Simulation summary

compound	case	theory	Mo(central)–O(leaving) bond length [Å]
2nd intermediate of Mo-O scission in MoO3 wet etching (etchant H3PO4, water solvent, cluster model MoO2(OH)-OMoO2OH)	4 further explicit waters, etchant at 1 mol/L, a path on which the metal first binds the new group; at this point: with the bond whole and a new group other than water on the metal	B3LYP-D4/C-PCM	2.341